{"compound": "methylated amorphous SiO2 with 2.8 Si-CH3/nm² and 1.4 OH/nm² (model of SiOCH)", "system": "(2,4-dimethylpentadienyl)(ethylcyclopentadienyl)ruthenium adsorbed, 1.45 nm² supercell", "method": "transition-state theory on optB88-vdW//r2SCAN+rVV10", "remark": "not checked against measurements; one patch of a glass that a learned potential made; the slab may have a lower form", "Arrhenius activation energy Ea,des for desorption of the intact molecule, T = 250 °C [eV]": 1.06, "log10(k_des/s⁻¹) for molecular desorption at 150 °C": 5.5, "log10(k_des/s⁻¹) for molecular desorption at 250 °C": 8.0, "log10(k_des/s⁻¹) for molecular desorption at 350 °C": 9.6, "log10(k_des/s⁻¹) for molecular desorption at 450 °C": 10.7}
{"compound": "the reaction SiN(CH3)2* + H* → HN(CH3)2* + Si* on Ni-terminated δ-Ni2Si(100) (axes b < a < c)", "method": "harmonic transition-state theory on r2SCAN+rVV10//rev-vdW-DF2", "remark": "the same calculation in rev-vdW-DF2 missed its lab check on barriers", "log10 of the forward reaction rate per site in s⁻¹ at unit coverages and 200 °C": -5.3, "log10 of the forward reaction rate per site in s⁻¹ at unit coverages and 300 °C": -2.1, "log10 of the forward reaction rate per site in s⁻¹ at unit coverages and 400 °C": 0.1}
{"compound": "gaseous TaCl4(StBu)", "system": "name: (tert-butanethiolato)tetrachlorotantalum", "method": "binary-encounter-Bethe (BEB) theory on Hartree-Fock orbitals with an ωB97M-V threshold", "remark": "not checked against measurements; Hartree-Fock's electronic state may differ from DFT's", "total electron impact ionisation cross-section at 10 eV [Å²]": 0.0568, "total electron impact ionisation cross-section at 12 eV [Å²]": 0.500, "total electron impact ionisation cross-section at 15 eV [Å²]": 2.94, "total electron impact ionisation cross-section at 20 eV [Å²]": 9.83, "total electron impact ionisation cross-section at 30 eV [Å²]": 19.4, "total electron impact ionisation cross-section at 50 eV [Å²]": 27.3}
{"compound": "clean Mo(110) vs. a-Si3N4 bearing 4.3 NH2/nm² and 4.3 NH/nm²", "system": "initial uptake of MoF6 with no inhibitor, gas-phase precursor at a pressure of 10 Pa", "method": "transition-state theory on optB88-vdW//r2SCAN+rVV10 (no better than guessing on published processes)", "remark": "r2SCAN+rVV10 missed its lab check on sticking probabilities; first steps on ideal surfaces, not a film's selectivity; one patch of a glass that a learned potential made; the limits are for a further step that takes 1 s or no time; the slab has a lower form; this approach missed its lab check on selectivity; uptake on Mo(110) may be too high", "lower bound on log10(r_uptake on Mo(110) / r_uptake on Si3N4) at 550 °C": 1.4, "upper bound on log10 of the uptake-rate ratio, Mo(110) to Si3N4, at 550 °C": 2.4}
{"compound": "(100) surface of Si0.5Ge0.5 in the 2×1 reconstruction with one H at each end of every dimer", "system": "etch step (*Si)Si(OH)3 + H2O(g) → *SiH + Si(OH)4(g) (H2O breaking the last Si-Si back bond; once the site has reacted with 2 H2O), Si–O = 1.63/1.64/1.65 Å and Si–Si = 2.36 Å at the reacting Si before scission of its 2.36 Å bond, 1.22 nm² supercell", "method": "r2SCAN+rVV10", "remark": "not checked against measurements; may include the relief of strain in an etched pit; one random arrangement of the alloy", "ΔE_rxn with reactants and products at infinite separation [eV]": -1.14, "energy of the adsorbed products relative to the separated reactants [eV]": -1.58, "E_des of the gaseous product [eV]": 0.44}
{"compound": "reduced-density amorphous InGaZnO4 (ρ = 5.53 g cm⁻³)", "system": "O atom (bonded to 1 In, 1 Ga and 2 Zn; 3.61 Å from the defect) at interstitial H (charge -1; as H on metal; nearest metals Zn at 1.7 Å, In at 1.9 Å, Zn at 2.9 Å, In at 2.9 Å and In at 3.4 Å)", "method": "DFT (r2SCAN)", "remark": "such values missed their lab check; a learned potential made the glass; usually not the lowest form at this charge", "C_Q(¹⁷O) [MHz]": -3.64, "asymmetry parameter η of the electric field gradient tensor": 0.58}
{"compound": "fivefold site on the (01-12) surface of GaF3", "system": "reaction Ga(acac)* + F* + Sn(acac)2(g) → Ga(acac)2* + SnF(acac)(g) at a top Ga atom (originally bonded to 5 F), 2.01 nm² surface cell", "method": "rev-vdW-DF2//r2SCAN+rVV10", "remark": "not checked against measurements; a state may be metastable", "ligand uptake energy (negative = exothermic) [eV]": 0.11}
{"compound": "wurtzite zinc oxide", "space_group": "No. 186", "system": "sodium dopant on a zinc site adjacent to a fluorine dopant on an oxygen site, energetically preferred configuration in each charge state", "method": "hybrid DFT (HSE06)", "remark": "not checked against measurements", "formation energy relative to the unstrained crystal at -1.5% hydrostatic volume strain, defect charge 0 [meV]": 108, "formation energy relative to the unstrained crystal at +1.5% hydrostatic volume strain, defect charge 0 [meV]": -110, "E_form(ε_biax = -2%) − E_form(ε_biax = 0), (001) plane, q = 0 [meV]": 164, "E_form(ε_biax = +2%) − E_form(ε_biax = 0), (001) plane, q = 0 [meV]": -205, "formation energy at -1% strain under [100] uniaxial stress relative to the unstrained crystal, charge state 0, energetically most favourable orientation [meV]": 21, "formation energy at +1% strain under [100] uniaxial stress relative to the unstrained crystal, charge state 0, energetically most favourable orientation [meV]": -29}
{"compound": "gaseous Rh(CO)(PMe3)", "system": "name: carbonyl(trimethylphosphine)rhodium", "method": "binary-encounter-Bethe (BEB) theory on Hartree-Fock orbitals with an ωB97M-V threshold", "remark": "not checked against measurements; Hartree-Fock's electronic state may differ from DFT's", "⟨σ_ion v⟩ for Maxwellian electrons at kT_e = 2 eV [m³/s]": 1.1e-15, "⟨σ_ion v⟩ for Maxwellian electrons at kT_e = 3 eV [m³/s]": 6e-15, "⟨σ_ion v⟩ for Maxwellian electrons at kT_e = 5 eV [m³/s]": 3.2e-14, "⟨σ_ion v⟩ for Maxwellian electrons at kT_e = 10 eV [m³/s]": 1.5e-13}
{"compound": "gaseous SnCl3(NHtBu)⁻", "system": "doublet, anion of: (tert-butylamido)trichlorotin", "method": "ωB97X-D3(BJ)", "minimum Sn–Cl distance between central atom and ligand [Å]": 2.436, "max. central atom-ligand distance d(Sn-Cl) [Å]": 2.536, "distance between the tin and nitrogen atoms [Å]": 2.034, "smallest Cl–Sn–Cl valence angle [deg]": 102, "largest chlorine–tin–chlorine bond angle [deg]": 146, "minimum bond angle θ(Cl–Sn–N) [deg]": 90}
{"compound": "gas-phase reaction Si(OMe)3(OtBu) → Si(OMe)2(OtBu) + OMe", "method": "r2SCAN-D4//PBE0-D3(BJ)", "remark": "not checked against measurements", "bond dissociation enthalpy at 298 K [kJ/mol]": 481.7}
{"compound": "wurtzite gallium nitride", "system": "interstitial magnesium diffusion, path: the lowest for long-range travel, charge +2", "method": "hybrid DFT (HSE06)", "remark": "not checked against measurements", "migration energy [eV]": 2.10}